Simulation summary

According to r2SCAN, tetragonal PdMoHf₂ (P4/mmm) has a density of states within about 0.2 eV of the Fermi level of 0.643 states/eV per atom and a mean Fermi velocity of 4.396 10⁵ m/s. According to HISS, cubic AlAu₂Mg (Fm3̄m) has a density of states within about 0.2 eV of the Fermi level of 0.208 states/eV per atom and a mean Fermi velocity of 15.74 10⁵ m/s. According to vdW-DF2, tetragonal V₂LaBaO₅ (P4/mmm) has a density of states within about 0.2 eV of the Fermi level of 0.771 states/eV per atom, a spin polarisation near the Fermi level of 75.86 % and a largest spin moment on one atom of 1.769 μB. At the optB88-vdW level, rhombohedral YLaPS (R3m) shows a density of states within about 0.2 eV of the Fermi level of 0.359 states/eV per atom and a mean Fermi velocity of 6.539 10⁵ m/s. At the r2SCAN+SOC level, rhombohedral CuNi₂PdSc₄ (R3̄m) shows a density of states within about 0.2 eV of the Fermi level of 0.619 states/eV per atom. At the HISS level, cubic NiCo₃ (Pm3̄m) (remark: doubtful: the cell isn't fully relaxed) shows a density of states within about 0.2 eV of the Fermi level of 0.332 states/eV per atom, a spin polarisation near the Fermi level of -45.31 % and a largest spin moment on one atom of 2.053 μB. According to MS0, orthorhombic SnCdSTe (Pmm2) has a density of states within about 0.2 eV of the Fermi level of 0.061 states/eV per atom. According to rVV10, ScIn2Al (P4/mmm) has a density of states within about 0.2 eV of the Fermi level of 0.499 states/eV per atom.